{"formula": "Ba₂ZrSnO₆ (barium zirconium tin oxide)", "sg": "P4/mmm, No. 123", "case": "using the Ba₂TiSnO₆ cell parameters", "xc": "DFT (r2SCAN)", "mean distance to the closest neighbouring atom [Å]": 2.191, "mean distance between the zirconium site and the 6 closest atoms [Å]": 2.042}
{"formula": "InFe₃O₆ (indium iron oxide)", "sg": "R3, No. 146", "case": "(0001)-plane biaxial strain: +3%, cell clamped out of plane", "xc": "DFT (PBEsol)", "mean distance to the closest neighbouring atom [Å]": 1.987, "minimum distance from Fe to its nearest neighbors [Å]": 1.965, "longest Fe bond length in the first coordination shell [Å]": 2.197}
{"formula": "TaSbO₅", "sg": "P2/m, No. 10", "case": "(001)-plane biaxial strain: +2.4%, cell clamped out of plane", "xc": "DFT (PBEsol)", "mean distance to the closest neighbouring atom [Å]": 1.970, "minimum distance from Sb to its nearest neighbors [Å]": 1.951, "longest Sb bond length in the first coordination shell [Å]": 2.102}
{"formula": "WTiO₄ (tungsten titanium oxide)", "sg": "Cmmm, No. 65", "case": "[010] axis strained by +3%, remaining dimensions unchanged", "xc": "DFT (PBEsol)", "mean distance to the closest neighbouring atom [Å]": 1.986, "minimum distance from Ti to its nearest neighbors [Å]": 1.960, "longest Ti bond length in the first coordination shell [Å]": 2.071}
{"formula": "AgCuSe (silver copper selenide)", "sg": "P4/nmm, No. 129", "case": "[110] axis strained by +1.5%, remaining dimensions unchanged", "xc": "DFT (PBEsol)", "mean distance to the closest neighbouring atom [Å]": 2.620, "minimum distance from Ag to its nearest neighbors [Å]": 2.704, "longest Ag bond length in the first coordination shell [Å]": 2.933}
{"formula": "MgZnSn₂H₆ (magnesium zinc tin hydride)", "sg": "Amm2, No. 38", "case": "using the MgCuSn₂H₆ cell parameters", "xc": "rev-vdW-DF2", "mean distance to the closest neighbouring atom [Å]": 1.672, "mean distance between the zinc site and the 4 closest atoms [Å]": 1.969}
{"formula": "Cd₂HgZn₂S₅ (cadmium mercury zinc sulfide)", "sg": "Cm, No. 8", "case": "[010] axis strained by +1%, remaining dimensions unchanged", "xc": "DFT (PBE)", "mean distance to the closest neighbouring atom [Å]": 2.449, "minimum distance from Zn to its nearest neighbors [Å]": 2.358, "longest Zn bond length in the first coordination shell [Å]": 2.413}
{"formula": "CrTaS4", "case": "sheet", "xc": "DFT (PBEsol)", "remark": "not the ground state", "mean distance to the closest neighbouring atom [Å]": 2.369, "thickness d from the bottommost to the topmost atom [Å]": 2.967, "a [Å]": 3.347, "b-axis length [Å]": 5.643, "mean distance between the sulfur site and the 3 closest atoms [Å]": 2.398}
{"formula": "ScGe₂SbS₅", "case": "freestanding sheet, uniaxial strain of +2% parallel to the shortest primitive vector", "xc": "DFT (PBE)", "mean distance to the closest neighbouring atom [Å]": 2.576, "thickness d from the bottommost to the topmost atom [Å]": 12.39, "minimum distance from Ge to its nearest neighbors [Å]": 2.569, "longest Ge bond length in the first coordination shell [Å]": 2.918, "lateral strain ε_lat (in-plane) [%]": -0.028}
{"formula": "LiCNi3", "sg": "Pm-3m", "case": "on the lattice of MgCNi3", "xc": "DFT (PBE)", "mean distance to the closest neighbouring atom [Å]": 2.068, "mean distance between the lithium site and the 12 closest atoms [Å]": 2.700}
{"formula": "Ge₂SnSiO₈", "sg": "Pmmm, No. 47", "case": "using the Hf₂SnSiO₈ cell parameters", "xc": "DFT (r2SCAN)", "mean distance to the closest neighbouring atom [Å]": 1.966, "mean distance between the germanium site and the 6 closest atoms [Å]": 2.007}
{"formula": "In₃SbSeTe₅", "sg": "Cm, No. 8", "case": "using the Bi₃SbSeTe₅ cell parameters", "xc": "DFT (PBEsol)", "mean distance to the closest neighbouring atom [Å]": 2.861, "mean distance between the indium site and the 6 closest atoms [Å]": 3.047}
{"formula": "TaNb3", "sg": "Fm-3m", "case": "on the lattice of TaW3", "xc": "DFT (PBEsol)", "mean distance to the closest neighbouring atom [Å]": 2.755, "mean distance between the niobium site and the 8 closest atoms [Å]": 2.755}
{"formula": "AlYSi₂O₇", "sg": "C2/m, No. 12", "case": "using the YScSi₂O₇ cell parameters", "xc": "DFT (PBE)", "mean distance to the closest neighbouring atom [Å]": 1.746, "mean distance between the aluminum site and the 6 closest atoms [Å]": 2.035}
{"formula": "W₂SSe₃", "case": "freestanding sheet", "xc": "DFT (PBE)", "mean distance to the closest neighbouring atom [Å]": 2.483, "thickness d from the bottommost to the topmost atom [Å]": 3.411, "a [Å]": 3.285, "b-axis length [Å]": 5.685, "mean distance between the tungsten site and the 6 closest atoms [Å]": 2.516}
{"formula": "D022 Pd₃Nb", "case": "using the NbAl₃ cell parameters", "xc": "DFT (PBE)", "mean distance to the closest neighbouring atom [Å]": 2.722, "mean distance between the palladium site and the 12 closest atoms [Å]": 2.835}
{"formula": "Mo₂W₂S₇Se", "sg": "P3m1, No. 156", "case": "(0001)-plane biaxial strain: +2%, cell clamped out of plane", "xc": "PBE+D3(BJ)", "mean distance to the closest neighbouring atom [Å]": 2.429, "minimum distance from Se to its nearest neighbors [Å]": 2.535, "longest Se bond length in the first coordination shell [Å]": 2.535}
{"formula": "HfPtSe₄ (hafnium platinum selenide)", "sg": "P2/m, No. 10", "case": "(100)-plane biaxial strain: +1.6%, cell clamped out of plane", "xc": "PBE+D3(BJ)", "mean distance to the closest neighbouring atom [Å]": 2.583, "minimum distance from Pt to its nearest neighbors [Å]": 2.555, "longest Pt bond length in the first coordination shell [Å]": 2.583}
{"formula": "intermetallic NbTa", "sg": "P4/mmm, No. 123", "case": "using the ZrTa cell parameters", "xc": "DFT (PBE)", "mean distance to the closest neighbouring atom [Å]": 2.920, "mean distance between the niobium site and the 12 closest atoms [Å]": 3.089}
{"formula": "simple cubic Si", "case": "(111)-plane biaxial strain: +2%, cell clamped out of plane", "xc": "DFT (PBEsol)", "mean distance to the closest neighbouring atom [Å]": 2.549, "minimum distance from Si to its nearest neighbors [Å]": 2.549, "longest Si bond length in the first coordination shell [Å]": 2.549}
{"formula": "CdI2-type MgI₂", "case": "(0001)-plane biaxial strain: +2%, cell clamped out of plane", "xc": "PBE+D3(BJ)", "mean distance to the closest neighbouring atom [Å]": 2.936, "minimum distance from I to its nearest neighbors [Å]": 2.936, "longest I bond length in the first coordination shell [Å]": 2.936}
{"formula": "Ge2CO6", "sg": "C2", "case": "on the lattice of Si2CO6", "xc": "DFT (PBE)", "mean distance to the closest neighbouring atom [Å]": 1.553}
{"formula": "H₂TaBiS₆", "sg": "R3, No. 146", "case": "using the H₂TaNbS₆ cell parameters", "xc": "PBE+D3(BJ)", "mean distance to the closest neighbouring atom [Å]": 1.937, "mean distance between the bismuth site and the 6 closest atoms [Å]": 2.695}
{"formula": "Mn₂NiSi (manganese nickel silicide)", "sg": "F4̄3m, No. 216", "case": "using the Mn₂RuSi cell parameters", "xc": "DFT (PBEsol)", "mean distance to the closest neighbouring atom [Å]": 2.481, "mean distance between the nickel site and the 8 closest atoms [Å]": 2.481}
{"formula": "WO3", "sg": "Pm-3m", "case": "+2.4% biaxial strain in the (001) plane, other dimensions held", "xc": "DFT (r2SCAN)", "mean distance to the closest neighbouring atom [Å]": 1.927, "minimum distance from W to its nearest neighbors [Å]": 1.904, "longest W bond length in the first coordination shell [Å]": 1.950}
{"formula": "HfW7N8", "sg": "Cmmm", "case": "on the lattice of HfNb7N8", "xc": "DFT (r2SCAN)", "mean distance to the closest neighbouring atom [Å]": 2.102, "mean distance between the tungsten site and the 6 closest atoms [Å]": 2.235}
{"formula": "Mg2HgIn2Pb", "sg": "Pm", "case": "-3% biaxial strain in the (010) plane, other dimensions held", "xc": "DFT (PBEsol)", "mean distance to the closest neighbouring atom [Å]": 3.016, "minimum distance from In to its nearest neighbors [Å]": 3.039, "longest In bond length in the first coordination shell [Å]": 3.605}
{"formula": "intermetallic In₃Au", "sg": "Fm3̄m, No. 225", "case": "using the In₃Ga cell parameters", "xc": "DFT (PBEsol)", "mean distance to the closest neighbouring atom [Å]": 3.142, "mean distance between the gold site and the 8 closest atoms [Å]": 3.142}
{"formula": "ScTeCl", "case": "freestanding sheet", "xc": "DFT (r2SCAN)", "mean distance to the closest neighbouring atom [Å]": 2.453, "thickness d from the bottommost to the topmost atom [Å]": 5.941, "a [Å]": 4.477}
{"formula": "Ti₆InAlC₂ (titanium indium aluminum carbide)", "sg": "P4/mmm, No. 123", "case": "applied [001]–[100] shear of +2.25%", "xc": "DFT (PBEsol)", "mean distance to the closest neighbouring atom [Å]": 2.247, "minimum distance from C to its nearest neighbors [Å]": 2.076, "longest C bond length in the first coordination shell [Å]": 2.090}
{"formula": "C54 TiGe₂", "case": "applied [010]–[001] shear of +5.4%", "xc": "DFT (PBEsol)", "mean distance to the closest neighbouring atom [Å]": 2.600, "minimum distance from Ti to its nearest neighbors [Å]": 2.600, "longest Ti bond length in the first coordination shell [Å]": 2.891}
{"formula": "Ni₃CoGeSi₃", "sg": "Pm, No. 6", "case": "using the PdNi₃GeSi₃ cell parameters", "xc": "DFT (PBEsol)", "mean distance to the closest neighbouring atom [Å]": 2.303, "mean distance between the cobalt site and the 10 closest atoms [Å]": 2.516}